{"compound": "copper", "space_group": "Fm-3m, cubic", "system": "(5 -1 1) face, unreconstructed, vicinal to (100)", "method": "RPBE on rescaled PBEsol geometries", "remark": "not checked against measurements", "work function [eV]": 4.3}